Calculated properties

Crystal	Symmetry	Functional	Difference between the direct and fundamental band gaps (HSE06+SOC) [eV]	Spin–orbit lowering of the HSE06 gap E$_g$ [eV]
Bi$_4$MgS$_7$	P$\bar{3}$m1	HSE06 with spin-orbit coupling	0.00	0.67
SnAs	C2/m	HSE06 with spin-orbit coupling	0.00	0.01
Zn$_3$BePoTe$_3$	R3m	HSE06 with spin-orbit coupling	0.00	0.79
MgSi2C2	R-3m	HSE06 with spin-orbit coupling	2.34	0.00
HgBe$_2$Te$_3$	Cmc2$_1$	HSE06 with spin-orbit coupling	0.22	0.32
InSe	R-3m	HSE06 with spin-orbit coupling	0.00	0.03
cubic BAs	F$\bar{4}$3m	HSE06 with spin-orbit coupling	2.15	0.08
Be4TeSe3	Pmm2	HSE06 with spin-orbit coupling	0.00	0.09
ordered Ga$_{0.5}$Al$_{0.5}$Sb	I$\bar{4}$2d	HSE06 with spin-orbit coupling	0.16	0.23
Ca$_2$AuBi	P2$_1$/m	HSE06 with spin-orbit coupling	0.41	0.26
rhombohedral BiAlO$_3$	R3c	HSE06 with spin-orbit coupling	0.01	0.43
Ag2Ga2TeSe3	C2	HSE06 with spin-orbit coupling	0.00	0.11